First-principles data

BrClF2Pb2 [P4mm, No. 99]; r²SCAN with spin-orbit coupling; spin splitting at the conduction edge in r2SCAN 0.000 meV; linear coefficient of the conduction edge's spin splitting in r2SCAN 0.02 eV Å; share of Rashba's pattern in the conduction edge's spins in r2SCAN 0.00 %; valley splitting of the valence edge in r2SCAN 0.000 meV